DFT results

formula & case & functional & work function φ [eV] \\
\hline
Ga$_2$N$_5$Sc$_3$ & (001) thin film, film thickness ~8 Å, {110}-oriented with respect to the parent cubic axes, As in place of the outermost N & DFT (PBEsol) & 4.54 \\